## an N dangling bond (backed by three Ga) near the interface of Si3N4 on the polar faces of Al0.25Ga0.75N, 0.9 Å into the Al0.25Ga0.75N from interface 2, the N face, (000-1), of Al0.25Ga0.75N against Si3N4, total charge 0, reaction: N• + H2 → N-H + H
HSE06 results
remark: one path at one site in one model; the released atom ends up bonded, not free; the start is hardly a minimum; not checked against measurements
E_IS relative to neutral DB + H2(g): 0.81 eV

## •Si≡C3 defect near the SiO2/4H-SiC(11-20) interface, 0.8 Å into the 4H-SiC from interface 1, total charge 0, reaction: Si• + H2 → Si-H + H
LC-ωPBE results
remark: one path at one site in one model; the same calculation in HSE06 missed its lab check
E_IS relative to neutral DB + H2(g): 0.12 eV
energy of the transition state with respect to the neutral dangling bond plus free H2: 0.79 eV
final-state energy, E_FS, with the bare neutral dangling bond and H2 in the gas phase as the energy zero: 0.62 eV
reaction energy referenced to isolated reactants, with the products fully separated: 0.55 eV

## SiO2/Si(001) interface (model 2), Si dangling bond (backed by three Si, a centre of the Pb family) near the interface, 1.1 Å into the Si from interface 1, total charge 0, reaction: Si• + H2 → Si-H + H
HISS results
remark: one path at one site in one model; the released atom ends up bonded, not free; the same calculation in HSE06 missed its lab check
E_IS relative to neutral DB + H2(g): 0.16 eV
energy of the transition state with respect to the neutral dangling bond plus free H2: 1.24 eV
reaction energy referenced to isolated reactants, with the products fully separated: 1.11 eV

## dangling bond on an N atom bonded to two Si, near Si3N4/polar-GaN interfaces, 5.2 Å into the amorphous Si3N4 from interface 1, the Ga face, (0001), of GaN against Si3N4, total charge 0, reaction: N• + H2 → N-H + H
RPBE results
remark: one path at one site in one model; not checked against measurements
E_IS relative to neutral DB + H2(g): 0.80 eV
energy of the transition state with respect to the neutral dangling bond plus free H2: 1.29 eV
final-state energy, E_FS, with the bare neutral dangling bond and H2 in the gas phase as the energy zero: 0.73 eV
reaction energy referenced to isolated reactants, with the products fully separated: 0.39 eV

## three-coordinated Si dangling-bond site (neighbours: two Si, one O) near the interface of Al-doped HfO2/SiO2 on a Si(001) substrate, 0.5 Å into the Si from interface 1, the upper (001) face of Si against SiO2, total charge 0, reaction: Si• + H2 → Si-H + H
HSE06 results
remark: one path at one site in one model; this method missed its lab check
E_IS relative to neutral DB + H2(g): 0.11 eV
energy of the transition state with respect to the neutral dangling bond plus free H2: 1.02 eV
final-state energy, E_FS, with the bare neutral dangling bond and H2 in the gas phase as the energy zero: 0.99 eV
reaction energy referenced to isolated reactants, with the products fully separated: 0.89 eV